Simulation summary

When Li substituting for Zr in cubic BaZrO3 (space group Pm-3m) (1 in 8) is calculated with PBEsol, the substitution energy is 11.2 eV.